monoclinic hafnium oxide [#14], Ag(i), charge 0, spin 1/2, about C1 symmetry, nucleus: O with 3 Hf at 2.03 to 2.15 Å, 2.56 Å from the atom with the most spin / r2SCAN on HSE06 geometries (remark: this charge is never the stable one) / ∫(ρ↑ − ρ↓) dV over the atom's Voronoi cell: 0.055 electrons
3C-SiC [F-43m], Ni on Si's site, 3C polytype, charge +1, spin 1/2, about C3v symmetry, nucleus: Si with 4 C at 1.87 to 1.89 Å, 3.13 Å from the atom with the most spin, mean of 3 alike / HSE / ∫(ρ↑ − ρ↓) dV over the atom's Voronoi cell: 0.012 electrons / s-orbital spin population in the atom's PAW sphere: 0.002 electrons / PAW-sphere p spin population of the atom: 0.005 electrons / d contribution to the site's PAW-sphere spin magnetisation: 0.002 electrons
silicon-I, Cl(i), charge 0, spin 1/2, about C2 symmetry, nucleus: Si with 4 Si at 2.36 Å, 5.04 Å from the atom with the most spin, mean of 2 alike / PBEsol on HSE06 geometries (remark: the cell is far too small for this state; sensitive to the k-mesh) / ∫(ρ↑ − ρ↓) dV over the atom's Voronoi cell: 0.004 electrons
monoclinic ZrO2 [P21/c], Ti on Zr's site next to interstitial O, charge +1, spin 1/2, about C1 symmetry, nucleus: Ti with 7 O at 1.87 to 2.35 Å, part of the defect, 2.98 Å from the atom with the most spin / r2SCAN on HSE06 geometries / ∫(ρ↑ − ρ↓) dV over the atom's Voronoi cell: -0.007 electrons